Simulation summary

We ran r²SCAN on PdK₂S₂ (Cmc2₁) and found that its volume per atom is 25 Å³/atom.
We ran r²SCAN on ordered MgS₀.₁₂₅Se₀.₈₇₅ (P3m1) (-1.5% (0001) biaxial strain) and found that its volume per atom is 25 Å³/atom.
We ran HSEsol on Zn₄Ru₂Y₃ (C2/m) (+3% (001) biaxial strain) and found that its volume per atom is 19 Å³/atom.
We ran MS2 on InScBr₆ (Fm3̄m) and found that its volume per atom is 37 Å³/atom.
When Co5Ge2Si3 (P2/m) is calculated with PBEsol, the volume per atom is 11 Å³/atom.
We ran r²SCAN on CsRbMgI4 (I4mm) and found that its volume per atom is 45 Å³/atom.
We ran SevenNet-l3i5 (machine-learned potential) on MnRu2Co (I4/mmm) (remark: not the ground state) and found that its volume per atom is 13 Å³/atom.
We ran r²SCAN+D3(BJ) on B₄N₂PAs (Pmm2) and found that its volume per atom is 13 Å³/atom.